First-principles data

At the r²SCAN level, the (111) surface plane of orthorhombic Ta-Nb compound Ta₃Nb₁₃ [#38] shows a surface energy σ of 2.29 J/m². At the r2SCAN+rVV10 level, the (001) surface plane of tetragonal Ti-Cu-In compound Ti₂CuIn [#123] shows a surface energy σ of 1.99 J/m². At the r²SCAN level, the (111) surface plane of pyrochlore terbium stannate (remark: may be polar) shows a surface energy σ of 1.67 J/m². At the r²SCAN level, the (211) surface plane of tetragonal Ni-Zn compound NiZn₄ [#87] (no spin) shows a surface energy σ of 1.28 J/m². At the r2SCAN+U level, the (100) surface of Rb2KFeF6 [Fm-3m] shows a surface energy σ of 0.39 J/m². At the r²SCAN level, the (210) surface of Fe4GeAs3 [Pm] shows a surface energy σ of 1.07 J/m². According to r²SCAN, the (10-12) surface of CaZnSi [P-6m2] has a surface energy σ of 1.05 J/m². According to r²SCAN, the (111) surface plane of monoclinic Zn₂Te₃O₈ [#15] has a surface energy σ of 0.37 J/m². At the r²SCAN level, the (021) surface plane of orthorhombic Ca-Cu compound Ca₃Cu₄ [#63] shows a surface energy σ of 0.70 J/m². At the r2SCAN+rVV10 level, the (011) surface plane of orthorhombic La₅As₄Te [#71] shows a surface energy σ of 0.94 J/m². According to r²SCAN, the (101̄2) surface plane of hexagonal Zr-Zn compound Zr₄Zn₃ [#191] has a surface energy σ of 1.68 J/m². At the r²SCAN level, the (110) surface plane of monoclinic Ag₂SnTe₃ (silver tin telluride) [#9] shows a surface energy σ of 0.24 J/m². According to r²SCAN, the (101) surface plane of orthorhombic CaNiGe (calcium nickel germanide) [#62] (no spin) has a surface energy σ of 0.68 J/m². According to r²SCAN, the (11-21) surface of TbNi3Cu2 [P6/mmm] (no spin) has a surface energy σ of 1.85 J/m². According to r2SCAN+rVV10, the (011̄5) surface plane of rhombohedral CdIBr [#160] has a surface energy σ of 0.24 J/m². According to r2SCAN+rVV10, the (321) surface plane of tetragonal La-Pb-Bi compound La₄Pb₂Bi [#122] has a surface energy σ of 1.00 J/m². At the r²SCAN level, the (112) surface plane of tetragonal Sr-Sn-Bi compound Sr₅Sn₂Bi [#140] shows a surface energy σ of 0.59 J/m². At the r2SCAN+rVV10 level, the (210) surface plane of orthorhombic ZrFeP (zirconium iron phosphide) [#62] (no spin) shows a surface energy σ of 2.38 J/m². According to r²SCAN, the (101̄1) surface plane of trigonal Ti-V-W compound TiV₈W₃ [#156] has a surface energy σ of 3.19 J/m². At the r²SCAN level, the (310) surface of V8Cr [I4/mmm] shows a surface energy σ of 2.61 J/m². At the r2SCAN+rVV10 level, the (331) surface plane of cubic Ni-Ta-Ga compound Ni₂TaGa [#225] (no spin) shows a surface energy σ of 2.47 J/m². According to r²SCAN, the (10-12) surface of ZrNbN2 [P63/mmc] has a surface energy σ of 1.56 J/m². At the r²SCAN level, the (111) surface of ScIr2In [P4/mmm] shows a surface energy σ of 1.60 J/m². At the r²SCAN level, the (301̄) surface plane of monoclinic Be₂Sn₂AsP₃ [#5] shows a surface energy σ of 1.00 J/m².